amorphous InGaZnO4 (cooled at 270 K/ps), In atom (bonded to 5 O; to 6 O without the defect; 2.36 Å from the defect) at an O vacancy (charge 0; the missing O was bonded to 1 In, 1 Ga and 1 Zn; nearest metals Zn at 1.3 Å, Ga at 2.0 Å, In at 2.4 Å, Ga at 3.2 Å and Ga at 3.5 Å) by HSE06 on r²SCAN geometries (remark: such values missed their lab check, which had only other elements; a learned potential made the glass) => ¹¹⁵In C_Q 223 MHz